Relaxed structures from a DFT study of interstitial H near the interface of amorphous La2O3 on amorphous SiO2

They can include metastable forms and reference structures, such as a clean host or a free molecule. Learned potentials proposed many of the starting structures, and made any amorphous part.

A periodic cell (HLa36O124Si35, charge -2, net moment 1 μB), relaxed in r2SCAN:
196
Lattice="11 0 0 0 11 0 0 0 26.0342" pbc="T T T"
O 4.525 5.758 0.043
Si 1.289 3.979 0.052
La 4.855 10.538 0.165
O 0.867 8.246 0.312
O 5.691 8.076 0.355
La 1.337 0.931 0.475
O 7.396 10.837 0.6
O 9.946 0.502 0.797
La 8.642 3.081 0.834
O 0.032 3.378 0.872
O 2.627 3.435 0.853
La 10.27 6.501 0.944
O 2.923 10.376 1.133
La 2.779 7.144 1.345
O 6.163 3.484 1.529
O 8.737 5.022 2.261
O 9.525 8.335 2.482
O 0.884 6.163 2.595
La 7.25 9.102 2.56
O 5.343 10.57 2.56
La 6.338 5.509 2.726
O 1.207 1.037 2.854
O 8.413 2.012 2.886
O 4.002 5.831 2.941
La 10.044 0.163 3.253
La 6.133 1.752 3.29
La 2.522 4.058 3.336
O 2.577 8.346 3.333
La 3.022 10.611 3.505
O 6.331 7.59 4.023
La 0.217 7.735 4.175
O 3.565 2.303 4.435
O 6.72 4.109 4.449
La 9.341 4.075 4.382
O 8.16 10.088 4.533
O 0.817 3.944 4.938
O 0.595 10.071 4.863
O 10.098 1.779 4.971
La 3.994 7.397 5.027
O 6.281 1.473 5.577
La 1.237 1.674 5.606
O 9.319 6.138 5.584
O 3.63 5.144 5.686
O 3.45 9.905 5.859
O 1.639 7.391 6.006
La 7.609 8.262 6.089
La 5.233 3.518 6.21
La 8.385 0.927 6.315
La 1.611 5.188 6.89
O 5.46 7.934 6.944
La 1.497 9.533 7.087
O 8.73 3.077 7.487
O 1.562 2.745 7.595
O 7.457 10.242 7.577
La 5.006 10.396 7.636
O 10.616 0.272 7.685
La 8.779 5.602 7.939
O 6.317 4.872 8.067
O 8.866 7.874 8.096
O 5.129 1.939 8.229
O 10.964 5.125 8.608
O 2.842 10.815 8.573
H 2.435 7.866 8.696
O 3.027 5.053 8.892
La 10.581 2.649 8.986
La 4.802 6.643 8.988
La 7.02 2.894 9.234
La 9.366 9.887 9.158
La 3.121 2.354 9.334
O 5.02 9.065 9.728
O 8.882 1.316 10.011
O 8.565 4.469 10.175
La 1.375 5.761 10.421
O 0.239 8.977 10.533
O 1.164 3.401 10.675
La 2.715 9.666 10.697
O 6.164 6.506 11.111
O 2.66 0.992 11.165
O 3.228 7.114 11.199
O 8.459 9.8 11.405
O 6.491 2.264 11.534
O 4.13 3.66 11.488
La 6.333 8.793 11.585
La 8.051 5.32 12.126
La 8.516 1.095 12.202
Si 5.364 3.065 12.365
O 4.86 10.429 12.419
La 1.996 2.489 12.611
O 10.671 6.236 12.592
La 10.325 8.768 12.594
La 4.298 6.008 12.79
O 10.965 1.381 13
O 6.012 4.33 13.138
O 1.606 9.599 13.074
O 1.927 4.991 13.157
O 8.81 3.305 13.265
O 8.214 7.603 13.343
O 4.625 2 13.399
Si 4.755 0.388 13.677
Si 0.562 5.591 13.78
O 5.702 7.67 13.88
O 9.491 10.624 14.071
Si 10.594 0.728 14.442
O 3.382 0.121 14.509
Si 2.083 10.141 14.493
O 6.131 0.258 14.587
O 10.732 4.475 14.648
Si 7.157 7.72 14.565
Si 9.46 3.441 14.718
O 0.957 6.784 14.881
O 0.906 0.067 15.183
O 9.987 2.009 15.308
O 3.528 6.316 15.406
O 2.506 8.857 15.416
O 7.359 9.074 15.46
O 7.458 6.521 15.641
O 8.303 4.03 15.726
Si 2.22 7.314 15.727
Si 6.721 10.48 15.882
O 5.654 4.731 16.163
Si 7.259 5.098 16.342
Si 4.248 5.392 16.583
O 7.815 0.39 16.67
O 5.475 10.251 16.9
O 3.13 4.278 16.957
O 2.074 7.246 17.349
O 0.955 2.901 17.704
O 4.491 6.389 17.839
O 7.579 5.158 17.949
Si 8.266 1.145 18.016
O 9.875 1.332 18.115
O 7.546 2.587 18.182
Si 2.361 3.541 18.174
Si 3.329 7.402 18.379
Si 5.162 9.874 18.428
O 3.889 8.896 18.465
O 3.363 2.374 18.656
Si 10.736 2.561 18.724
O 9.745 3.841 18.875
Si 8.122 3.943 18.874
O 6.477 9.154 19.09
O 4.782 0.214 19.256
O 7.824 0.344 19.337
O 1.931 4.569 19.364
Si 3.729 1.298 19.803
O 2.88 6.946 19.836
Si 7.561 9.927 20.029
O 0.357 2.2 20.182
O 9.005 9.212 20.245
O 2.391 0.532 20.292
O 7.625 4.074 20.404
Si 2.488 5.546 20.529
O 4.385 2.154 21.013
Si 1.054 1.035 21.078
O 3.815 4.806 21.064
O 10.983 10.84 21.145
O 0.317 8.25 21.193
Si 10.221 9.433 21.326
O 6.802 10.182 21.421
O 1.459 5.965 21.718
Si 4.373 3.53 21.869
Si 7.439 3.833 21.992
O 5.857 3.876 22.344
Si 1.317 7.519 22.253
O 2.85 8.099 22.254
O 1.55 1.614 22.498
O 7.997 2.379 22.471
O 8.127 5.025 22.813
O 9.511 9.444 22.759
Si 6.26 10.143 22.917
O 4.712 9.718 23.076
O 3.462 3.344 23.185
Si 3.836 8.407 23.49
O 6.322 0.616 23.578
O 0.775 7.819 23.737
Si 2.378 2.234 23.761
O 7.136 9.091 23.768
Si 7.536 1.685 23.886
O 4.863 7.237 23.887
O 8.947 7.168 23.976
Si 8.717 8.745 23.959
Si 8.276 5.711 24.28
O 8.759 0.839 24.538
O 1.306 3.067 24.66
O 0.894 10.398 24.717
O 3.252 1.325 24.753
O 2.971 8.724 24.828
O 7.002 2.769 24.915
Si 1.269 8.887 24.94
O 6.842 6 24.989
O 9.187 4.948 25.317
Si 5.491 6.831 25.368
O 9.172 9.339 25.384
La 4.802 3.392 25.77
O 1.312 5.554 25.897
Si 8.818 10.867 25.887

A periodic cell (HLa36O124Si35, charge +1), relaxed in r2SCAN:
196
Lattice="11 0 0 0 11 0 0 0 26.0342" pbc="T T T"
Si 1.361 3.888 0.038
O 4.596 5.747 0.034
La 4.913 10.447 0.057
O 5.728 8.089 0.276
La 1.338 0.874 0.442
O 0.944 8.184 0.353
O 7.415 10.813 0.569
O 9.97 0.438 0.802
La 8.72 2.956 0.756
O 2.729 3.354 0.808
La 10.332 6.405 0.825
O 0.113 3.308 0.894
O 3.029 10.477 1.107
La 2.828 7.005 1.349
O 6.057 3.216 1.547
O 8.785 4.949 2.164
La 7.259 8.962 2.433
O 0.932 6.064 2.531
O 9.503 8.264 2.519
O 5.388 10.561 2.456
La 6.461 5.281 2.741
O 1.31 0.956 2.901
O 8.59 2.016 2.861
O 4.112 5.687 2.929
La 10.07 0.045 3.255
La 2.725 3.796 3.285
O 2.801 8.289 3.336
La 6.344 1.517 3.449
La 3.112 10.606 3.444
O 6.432 7.448 4.007
La 0.183 7.522 4.116
O 3.984 2.123 4.159
La 9.632 3.894 4.197
O 7.955 10.251 4.366
O 6.933 3.959 4.514
O 1.003 3.7 4.846
O 0.431 9.809 4.77
La 4.049 7.119 4.92
O 10.176 1.639 5.027
O 3.605 4.903 5.632
O 9.975 5.806 5.598
La 1.316 1.556 5.754
O 6.263 1.294 5.856
O 1.813 7.33 5.952
La 7.449 8.505 6.025
La 5.348 3.484 6.192
O 3.007 10.729 6.297
La 8.527 0.99 6.455
La 1.441 5.153 6.742
O 5.292 8.217 6.822
La 1.253 9.384 6.929
O 8.744 3.099 7.533
La 5.073 10.714 7.577
O 10.586 0.051 7.682
O 1.488 2.801 7.705
O 7.397 10.31 7.662
La 8.813 5.629 7.762
O 8.887 7.941 7.775
O 6.268 4.969 8.031
O 5.024 2.044 8.304
O 10.931 5.265 8.597
O 2.942 5.415 8.855
La 4.798 6.839 8.992
O 1.821 8.574 9.096
La 10.572 2.859 9.207
La 7.039 2.98 9.249
La 9.256 9.819 9.206
La 3.172 3.006 9.357
H 0.951 8.615 9.646
O 4.887 9.313 9.723
O 8.891 1.36 10.019
O 8.614 4.508 10.108
La 1.209 6.15 10.422
O 10.859 8.536 10.647
O 1.175 3.717 10.723
O 2.557 1.165 10.77
O 6.18 6.659 10.997
La 2.853 9.815 10.954
O 3.237 7.293 11.286
O 6.505 2.397 11.539
O 4.147 3.801 11.518
O 8.371 9.864 11.47
La 6.289 8.866 11.664
La 8.066 5.384 12.094
La 8.501 1.168 12.235
Si 5.385 3.185 12.389
La 1.995 2.581 12.537
O 4.784 10.554 12.46
O 10.661 6.25 12.647
La 10.197 8.755 12.783
La 4.216 6.074 12.866
O 0.017 1.49 13.028
O 6.028 4.463 13.135
O 1.571 9.739 13.073
O 8.844 3.405 13.234
O 1.932 5.011 13.258
O 4.609 2.109 13.383
O 8.138 7.586 13.363
Si 4.725 0.508 13.74
Si 0.558 5.628 13.85
O 5.643 7.743 13.866
O 9.476 10.743 14.037
O 3.317 0.264 14.515
Si 10.586 0.828 14.46
Si 2.046 10.236 14.526
O 6.095 0.353 14.625
Si 7.083 7.751 14.596
Si 9.429 3.529 14.728
O 10.71 4.546 14.728
O 0.944 6.879 14.888
O 0.849 0.113 15.225
O 9.929 2.083 15.305
O 3.505 6.384 15.431
O 2.508 8.932 15.386
O 7.344 9.152 15.38
O 8.231 4.106 15.676
O 7.354 6.594 15.703
Si 2.21 7.397 15.754
Si 6.692 10.522 15.902
O 5.602 4.759 16.175
Si 7.199 5.139 16.368
Si 4.201 5.426 16.611
O 7.799 0.384 16.708
O 5.436 10.227 16.879
O 3.069 4.322 16.954
O 2.062 7.348 17.367
O 0.951 2.89 17.742
O 4.453 6.412 17.869
Si 8.271 1.147 18.047
O 7.566 5.16 17.959
O 9.88 1.331 18.126
O 7.546 2.589 18.171
Si 2.36 3.541 18.183
Si 3.309 7.439 18.42
Si 5.178 9.883 18.432
O 3.902 8.917 18.537
O 3.404 2.391 18.619
Si 10.735 2.552 18.765
O 9.736 3.829 18.918
Si 8.113 3.94 18.877
O 6.523 9.17 19.039
O 4.836 0.243 19.244
O 7.849 0.36 19.386
O 1.955 4.537 19.406
Si 3.762 1.317 19.771
O 2.836 6.949 19.858
Si 7.595 9.912 20.013
O 2.425 0.541 20.247
O 0.355 2.175 20.225
O 9.039 9.201 20.242
O 7.579 4.054 20.4
Si 2.505 5.533 20.551
O 4.396 2.171 21
Si 1.098 1 21.071
O 3.858 4.835 21.09
O 0.331 8.195 21.221
O 0.045 10.791 21.163
Si 10.256 9.399 21.32
O 6.807 10.094 21.408
O 1.493 5.922 21.766
Si 4.392 3.535 21.865
Si 7.439 3.81 21.982
Si 1.337 7.476 22.271
O 2.864 8.087 22.274
O 5.87 3.846 22.405
O 1.639 1.52 22.511
O 8.015 2.36 22.468
O 8.143 5.007 22.792
O 9.549 9.397 22.765
Si 6.31 10.063 22.909
O 3.482 3.333 23.195
O 4.758 9.671 23.151
Si 3.873 8.346 23.489
O 6.395 0.53 23.588
Si 2.454 2.168 23.754
O 4.904 7.161 23.847
O 0.82 7.761 23.777
O 7.18 8.998 23.762
Si 7.574 1.637 23.863
O 9.019 7.107 24.048
Si 8.766 8.683 23.955
Si 8.325 5.647 24.262
O 8.819 0.838 24.55
O 1.347 2.943 24.678
O 3.378 1.314 24.776
O 0.973 10.33 24.755
O 7.01 2.691 24.919
O 3.044 8.645 24.869
O 6.895 5.936 25.011
Si 1.337 8.813 24.965
O 9.231 4.837 25.275
Si 5.553 6.811 25.32
O 9.201 9.296 25.386
La 4.876 3.469 25.668
O 1.381 5.461 25.86
Si 8.849 10.824 25.865

A periodic cell (HLa36O124Si35, net moment 1 μB), relaxed in r2SCAN:
196
Lattice="11 0 0 0 11 0 0 0 26.0342" pbc="T T T"
O 4.533 5.78 0.008
La 4.869 10.451 0.043
Si 1.354 3.886 0.075
O 5.721 8.098 0.258
O 0.916 8.193 0.335
La 1.315 0.851 0.47
O 7.383 10.849 0.55
O 9.946 0.44 0.804
La 8.706 2.983 0.785
O 2.728 3.338 0.823
O 0.112 3.282 0.921
La 10.31 6.439 0.928
O 2.989 10.416 1.079
La 2.786 7.045 1.393
O 6.081 3.273 1.518
O 8.77 4.977 2.197
La 7.229 8.993 2.412
O 5.36 10.558 2.407
O 0.882 6.109 2.608
O 9.507 8.313 2.603
La 6.436 5.331 2.762
O 1.267 0.881 2.913
O 8.57 2.029 2.854
O 4.079 5.737 2.921
La 10.034 0.014 3.279
La 2.695 3.831 3.309
La 6.31 1.547 3.387
O 2.679 8.293 3.405
La 3.126 10.605 3.475
O 6.378 7.501 3.972
O 3.997 2.171 4.074
La 9.608 3.91 4.248
La 0.187 7.573 4.266
O 7.872 10.288 4.324
O 6.913 4.042 4.515
O 0.988 3.637 4.863
O 10.111 1.637 5.014
La 3.995 7.159 4.967
O 0.285 9.846 4.97
O 3.575 4.923 5.591
O 6.264 1.421 5.722
O 10.03 5.758 5.66
La 1.239 1.462 5.757
La 7.438 8.531 5.981
O 2.982 10.632 5.972
O 1.807 7.35 6.14
La 5.322 3.496 6.179
La 8.414 1.033 6.391
La 1.452 5.075 6.766
O 5.276 8.164 6.817
La 1.222 9.401 7.144
O 8.736 3.126 7.498
O 9.096 8.059 7.538
O 7.333 10.302 7.582
La 4.827 10.53 7.601
O 1.514 2.724 7.698
O 10.547 0.236 7.768
La 8.875 5.701 7.856
O 6.309 4.992 8.04
O 5.016 1.996 8.252
O 10.963 5.197 8.63
O 2.776 10.018 8.691
O 2.957 5.263 8.859
La 4.86 6.729 9.02
La 10.533 2.723 9.112
La 9.116 9.91 9.079
La 7.014 2.967 9.221
La 3.165 2.808 9.388
O 5.215 9.088 9.772
O 8.773 1.33 9.978
O 8.634 4.413 10.109
H 10.406 7.828 10.072
O 0.152 8.445 10.267
La 1.293 5.863 10.494
O 1.155 3.51 10.723
La 3.053 9.788 10.883
O 2.748 1.145 11.024
O 6.081 6.486 11.111
O 3.204 7.232 11.085
O 6.529 2.457 11.535
O 4.14 3.798 11.54
O 8.586 9.897 11.458
La 6.504 8.756 11.615
La 8.098 5.36 12.043
La 8.492 1.164 12.219
O 5.072 10.559 12.349
Si 5.391 3.197 12.405
La 2.022 2.515 12.621
O 10.667 6.244 12.658
La 10.215 8.727 12.689
La 4.287 6.091 12.779
O 10.979 1.401 12.952
O 1.545 9.602 12.997
O 8.862 3.377 13.238
O 6.009 4.454 13.201
O 1.943 5.029 13.151
O 4.665 2.073 13.385
O 8.21 7.619 13.414
Si 4.835 0.461 13.642
Si 0.588 5.6 13.827
O 5.697 7.737 13.857
O 9.522 10.628 14.06
O 3.39 0.117 14.309
Si 10.616 0.751 14.406
Si 2.084 10.144 14.408
O 6.144 0.332 14.625
Si 7.12 7.744 14.617
Si 9.48 3.476 14.713
O 10.791 4.462 14.686
O 0.983 6.804 14.904
O 0.951 0.1 15.118
O 9.979 2.015 15.264
O 2.549 8.871 15.317
O 3.559 6.329 15.414
O 7.337 9.116 15.468
O 8.318 4.073 15.703
O 7.39 6.553 15.69
Si 2.263 7.343 15.725
Si 6.711 10.519 15.917
O 5.661 4.705 16.202
Si 7.257 5.103 16.363
Si 4.257 5.385 16.599
O 7.821 0.389 16.715
O 5.441 10.282 16.898
O 3.12 4.285 16.955
O 2.112 7.326 17.339
O 0.974 2.879 17.737
O 4.495 6.385 17.854
O 7.618 5.16 17.958
Si 8.29 1.151 18.052
O 9.9 1.331 18.13
O 7.572 2.595 18.19
Si 2.385 3.525 18.181
Si 3.352 7.415 18.397
Si 5.192 9.886 18.437
O 3.933 8.897 18.517
O 3.408 2.366 18.643
Si 10.761 2.548 18.767
O 9.769 3.828 18.929
Si 8.147 3.946 18.89
O 6.54 9.173 19.033
O 4.835 0.22 19.284
O 7.863 0.366 19.39
O 1.968 4.536 19.387
Si 3.764 1.299 19.802
O 2.869 6.936 19.837
Si 7.602 9.919 20.015
O 0.38 2.173 20.225
O 9.043 9.207 20.248
O 2.428 0.523 20.282
O 7.612 4.077 20.41
Si 2.514 5.53 20.536
O 4.399 2.161 21.023
Si 1.101 1.002 21.095
O 3.853 4.821 21.09
O 0.327 8.206 21.211
O 0.036 10.803 21.185
Si 10.252 9.406 21.335
O 6.807 10.107 21.402
O 1.488 5.928 21.736
Si 4.394 3.531 21.878
Si 7.45 3.82 21.991
O 2.858 8.088 22.249
Si 1.333 7.478 22.257
O 5.875 3.86 22.392
O 1.631 1.54 22.527
O 8.014 2.362 22.461
O 8.153 5 22.821
O 9.54 9.394 22.775
Si 6.292 10.087 22.9
O 4.739 9.688 23.115
O 3.487 3.336 23.208
Si 3.862 8.36 23.467
O 6.371 0.558 23.567
Si 2.446 2.183 23.779
O 4.902 7.183 23.823
O 0.815 7.755 23.759
O 7.158 9.03 23.76
Si 7.563 1.649 23.861
O 8.973 7.122 24.047
Si 8.738 8.698 23.965
Si 8.306 5.657 24.292
O 8.804 0.835 24.532
O 1.343 2.972 24.691
O 0.949 10.332 24.733
O 3.363 1.315 24.788
O 3.028 8.655 24.839
O 7.005 2.71 24.909
O 6.852 5.92 25.007
Si 1.319 8.817 24.951
O 9.219 4.88 25.321
Si 5.521 6.821 25.31
O 9.166 9.306 25.398
La 4.87 3.503 25.685
O 1.363 5.465 25.938
Si 8.823 10.843 25.864

A periodic cell (HLa36O124Si35, charge +1), relaxed in r2SCAN:
196
Lattice="11 0 0 0 11 0 0 0 26.0342" pbc="T T T"
O 4.494 5.864 0.047
Si 1.325 3.955 0.098
La 4.884 10.514 0.064
O 5.683 8.169 0.296
O 0.865 8.259 0.305
La 1.309 0.901 0.44
O 7.368 10.894 0.58
O 9.92 0.529 0.826
La 8.681 3.052 0.827
O 0.068 3.351 0.924
O 2.691 3.42 0.872
La 10.286 6.512 0.931
O 2.982 10.421 1.09
La 2.766 7.215 1.359
O 5.943 3.392 1.567
O 8.718 5.032 2.24
La 7.257 9.144 2.534
O 5.345 10.693 2.468
O 0.868 6.206 2.63
O 9.554 8.415 2.594
La 6.341 5.489 2.736
O 1.221 0.971 2.851
O 8.428 2.066 2.925
O 4.032 5.924 2.946
La 10.058 0.147 3.262
La 2.599 4.128 3.31
La 6.173 1.759 3.388
O 2.573 8.383 3.388
La 3.062 10.639 3.471
O 6.361 7.615 4.006
La 0.204 7.712 4.239
La 9.417 4.103 4.327
O 3.603 2.325 4.378
O 6.738 4.117 4.474
O 8.058 10.184 4.506
O 0.871 3.973 4.903
O 0.518 10.07 4.943
O 10.155 1.816 4.966
La 4.011 7.425 5.037
La 1.316 1.752 5.535
O 3.628 5.168 5.644
O 9.438 6.165 5.58
O 6.252 1.491 5.691
O 3.424 10.078 5.864
La 7.629 8.312 6.048
La 5.242 3.577 6.24
O 1.715 7.487 6.219
La 8.42 1.017 6.276
La 1.612 5.199 6.891
O 5.486 8.019 6.925
La 1.449 9.662 7.051
O 8.77 3.114 7.504
O 7.486 10.3 7.547
O 1.613 2.757 7.597
La 5.037 10.497 7.57
O 10.6 0.329 7.766
La 8.838 5.632 7.931
O 6.359 4.932 8.066
O 8.953 7.932 8.083
O 5.117 1.993 8.27
O 0.007 5.179 8.663
O 2.894 10.709 8.665
O 3.023 5.294 8.838
La 10.598 2.656 8.992
La 4.952 6.656 9.019
La 9.22 10.007 9.1
La 7.049 2.929 9.257
La 3.13 2.336 9.377
H 10.831 7.926 9.617
O 5.128 9.091 9.752
O 8.859 1.342 10.037
O 8.584 4.503 10.178
O 0.298 8.482 10.264
La 1.424 5.696 10.517
O 1.212 3.358 10.684
La 3.004 9.749 10.807
O 6.229 6.538 11.118
O 3.285 7.173 11.117
O 2.738 1.004 11.225
O 8.612 9.771 11.422
O 6.525 2.328 11.546
O 4.138 3.695 11.468
La 6.451 8.789 11.638
La 8.085 5.302 12.163
La 8.528 1.125 12.253
Si 5.37 3.109 12.36
O 4.955 10.471 12.378
O 10.642 6.226 12.633
La 2.016 2.493 12.682
La 10.276 8.716 12.711
La 4.32 6.059 12.802
O 10.982 1.366 13
O 1.565 9.584 13.002
O 5.997 4.383 13.137
O 1.929 5.018 13.106
O 8.833 3.297 13.284
O 4.646 2.026 13.385
O 8.233 7.643 13.39
Si 4.794 0.414 13.657
Si 0.572 5.579 13.799
O 5.727 7.706 13.86
O 9.524 10.586 14.065
O 3.374 0.112 14.389
Si 10.619 0.704 14.448
Si 2.092 10.11 14.427
O 6.145 0.271 14.586
O 10.795 4.415 14.641
Si 7.155 7.743 14.614
Si 9.486 3.425 14.746
O 0.97 6.775 14.877
O 0.933 0.023 15.153
O 9.993 1.973 15.305
O 2.564 8.818 15.299
O 3.547 6.281 15.39
O 7.349 9.101 15.488
O 7.451 6.521 15.644
O 8.341 4.052 15.73
Si 2.255 7.298 15.711
Si 6.718 10.515 15.916
O 5.679 4.716 16.179
Si 7.276 5.099 16.37
Si 4.264 5.368 16.596
O 7.818 0.425 16.686
O 5.458 10.299 16.909
O 3.138 4.261 16.96
O 2.101 7.283 17.322
O 0.957 2.895 17.733
O 4.497 6.39 17.83
Si 8.27 1.172 18.046
O 7.615 5.179 17.964
O 9.879 1.349 18.145
O 7.557 2.619 18.205
Si 2.37 3.533 18.189
Si 3.347 7.415 18.373
Si 5.17 9.895 18.441
O 3.907 8.906 18.461
O 3.374 2.373 18.68
Si 10.748 2.566 18.771
O 9.759 3.847 18.936
Si 8.139 3.967 18.907
O 6.498 9.172 19.073
O 4.797 0.22 19.293
O 7.817 0.37 19.361
O 1.946 4.573 19.366
Si 3.742 1.303 19.832
O 2.881 6.959 19.825
Si 7.57 9.939 20.027
O 0.378 2.2 20.226
O 2.412 0.532 20.334
O 9.017 9.24 20.259
O 7.611 4.118 20.43
Si 2.501 5.557 20.521
O 4.396 2.168 21.045
Si 1.077 1.034 21.119
O 3.832 4.828 21.068
O 0.321 8.255 21.192
O 10.997 10.848 21.214
Si 10.229 9.44 21.34
O 6.798 10.166 21.423
O 1.483 5.972 21.721
Si 4.38 3.554 21.874
Si 7.43 3.885 22.012
Si 1.327 7.524 22.234
O 2.854 8.133 22.243
O 5.851 3.908 22.399
O 7.996 2.439 22.513
O 1.595 1.596 22.55
O 9.523 9.404 22.783
O 8.107 5.079 22.85
Si 6.277 10.148 22.918
O 4.723 9.747 23.134
O 3.47 3.381 23.209
Si 3.844 8.416 23.47
O 6.35 0.618 23.593
O 0.796 7.802 23.735
Si 2.421 2.243 23.786
O 4.886 7.246 23.85
O 7.14 9.096 23.791
Si 7.53 1.718 23.901
Si 8.719 8.753 23.993
O 8.942 7.177 24.13
Si 8.263 5.712 24.33
O 8.778 0.911 24.566
O 1.338 3.047 24.711
O 0.925 10.393 24.711
O 3.334 1.38 24.811
O 2.993 8.706 24.835
Si 1.284 8.873 24.918
O 6.959 2.756 24.971
O 6.81 5.97 25.055
Si 5.491 6.895 25.342
O 9.169 4.921 25.358
O 9.166 9.385 25.411
La 4.81 3.594 25.669
Si 8.803 10.909 25.885
O 1.334 5.536 25.973

A periodic cell (HLa36O124Si35, charge -1), relaxed in r2SCAN:
196
Lattice="11 0 0 0 11 0 0 0 26.0342" pbc="T T T"
Si 1.302 3.984 0.068
La 4.883 10.513 0.109
O 5.605 8.156 0.237
O 0.855 8.282 0.283
La 1.292 0.943 0.433
O 7.36 10.876 0.549
O 9.907 0.535 0.813
La 8.646 3.074 0.862
O 0.035 3.368 0.862
O 2.659 3.459 0.862
La 10.256 6.521 0.94
O 2.957 10.476 1.075
La 2.76 7.188 1.309
O 5.969 3.417 1.554
O 8.722 5.015 2.271
O 9.486 8.32 2.451
O 5.33 10.724 2.454
O 0.891 6.209 2.579
La 7.286 9.168 2.589
O 1.204 1.06 2.793
La 6.354 5.514 2.78
O 8.399 2.064 2.922
O 4.034 5.91 2.884
La 10.06 0.235 3.268
O 2.583 8.406 3.282
La 6.127 1.786 3.433
La 2.574 4.165 3.363
La 3.01 10.657 3.472
O 6.353 7.618 3.992
La 0.257 7.802 4.158
O 3.596 2.305 4.351
La 9.379 4.131 4.416
O 6.721 4.136 4.491
O 8.147 10.135 4.51
O 0.609 10.124 4.801
O 0.835 4.042 4.941
O 10.143 1.852 4.978
La 3.992 7.456 5.018
La 1.314 1.774 5.553
O 3.628 5.148 5.627
O 9.279 6.196 5.65
O 6.297 1.509 5.679
O 3.531 9.952 5.799
O 1.698 7.443 5.933
La 7.606 8.218 6.114
La 8.446 0.942 6.33
La 5.25 3.592 6.3
La 1.625 5.292 6.935
O 5.464 7.929 6.924
La 1.519 9.668 7.055
O 8.751 3.042 7.53
O 1.608 2.732 7.578
O 7.49 10.255 7.561
La 5.043 10.435 7.602
O 10.583 0.199 7.713
La 8.808 5.575 8.018
O 6.343 4.854 8.084
O 5.151 1.949 8.261
O 8.56 7.81 8.291
O 10.977 4.997 8.632
O 2.905 10.815 8.59
O 3.093 5.059 8.872
La 10.626 2.6 8.988
La 4.887 6.643 9.023
La 9.266 9.847 9.157
La 3.151 2.36 9.347
La 7.056 2.846 9.279
H 0.666 8.4 9.749
O 5.089 9.086 9.753
O 8.886 1.266 10.033
O 8.567 4.432 10.225
La 1.426 5.704 10.446
O 0.253 8.835 10.588
O 1.211 3.342 10.687
La 2.902 9.71 10.749
O 2.744 0.987 11.197
O 6.204 6.505 11.159
O 3.286 7.098 11.162
O 4.172 3.665 11.505
O 8.561 9.774 11.483
O 6.538 2.26 11.583
La 6.416 8.775 11.617
La 8.57 1.095 12.243
La 8.086 5.298 12.171
Si 5.399 3.068 12.392
O 4.925 10.426 12.418
La 2.039 2.475 12.642
O 10.668 6.22 12.629
La 4.331 6.011 12.799
La 10.31 8.734 12.768
O 0.001 1.376 13.045
O 1.614 9.6 13.091
O 6.037 4.334 13.173
O 1.944 4.986 13.154
O 8.854 3.293 13.306
O 4.654 1.997 13.415
O 8.237 7.606 13.409
Si 4.805 0.386 13.679
Si 0.586 5.578 13.799
O 5.718 7.696 13.892
O 9.544 10.613 14.141
O 3.43 0.101 14.498
Si 10.643 0.731 14.495
Si 2.122 10.134 14.505
O 6.185 0.262 14.581
Si 7.155 7.729 14.614
O 10.777 4.464 14.686
Si 9.498 3.439 14.761
O 0.984 6.794 14.873
O 0.965 0.07 15.216
O 10.026 2.008 15.356
O 3.553 6.298 15.409
O 2.553 8.845 15.414
O 7.372 9.081 15.503
O 8.335 4.045 15.749
O 7.441 6.524 15.676
Si 2.252 7.305 15.729
Si 6.746 10.502 15.902
O 5.674 4.705 16.194
Si 7.272 5.095 16.371
Si 4.266 5.375 16.596
O 7.841 0.409 16.69
O 5.48 10.3 16.899
O 3.137 4.269 16.964
O 2.094 7.24 17.347
O 0.962 2.893 17.743
O 4.507 6.383 17.844
Si 8.278 1.166 18.04
O 7.608 5.177 17.972
O 9.886 1.337 18.168
O 7.567 2.614 18.193
Si 2.37 3.545 18.19
Si 3.351 7.407 18.373
O 3.906 8.903 18.44
Si 5.17 9.892 18.419
O 3.378 2.389 18.686
Si 10.751 2.564 18.775
O 9.764 3.846 18.931
Si 8.142 3.962 18.898
O 6.49 9.168 19.067
O 4.789 0.217 19.272
O 7.802 0.378 19.357
O 1.939 4.588 19.366
Si 3.745 1.304 19.822
O 2.905 6.966 19.836
Si 7.561 9.943 20.015
O 0.379 2.205 20.234
O 9.013 9.247 20.224
O 2.411 0.535 20.316
O 7.616 4.105 20.418
Si 2.51 5.564 20.521
O 4.408 2.159 21.035
O 3.839 4.818 21.046
Si 1.081 1.031 21.115
O 0.29 8.241 21.166
O 0.005 10.84 21.191
Si 10.216 9.441 21.317
O 6.798 10.166 21.412
O 1.495 5.986 21.721
Si 4.387 3.549 21.863
Si 7.438 3.881 22.003
Si 1.311 7.543 22.222
O 2.817 8.194 22.205
O 5.858 3.906 22.377
O 1.606 1.589 22.539
O 8.008 2.442 22.504
O 9.491 9.421 22.746
O 8.115 5.083 22.823
Si 6.261 10.173 22.904
O 4.701 9.787 23.08
O 3.466 3.387 23.181
Si 3.817 8.465 23.43
O 6.339 0.646 23.559
O 0.773 7.829 23.712
Si 2.425 2.253 23.778
O 4.858 7.283 23.766
O 7.12 9.123 23.782
Si 7.528 1.728 23.897
Si 8.7 8.77 23.97
O 8.914 7.192 24.07
Si 8.235 5.731 24.305
O 8.769 0.904 24.544
O 1.337 3.064 24.679
O 0.906 10.42 24.677
O 3.341 1.401 24.8
O 2.973 8.738 24.797
Si 1.264 8.904 24.903
O 6.952 2.768 24.955
O 6.767 5.996 24.979
Si 5.436 6.898 25.265
O 9.115 4.95 25.355
O 9.175 9.394 25.374
La 4.791 3.581 25.708
O 1.301 5.557 25.902
O 4.424 5.85 25.947
Si 8.799 10.909 25.872
